DFT results

In the lab, Si3N4 (amorphous) shows an electron affinity of 2 eV. Within r²SCAN, the (0001) surface of beta-Si3N4 in P63/m (7.3 Å thick) is found to have an electron affinity of 3.71 eV.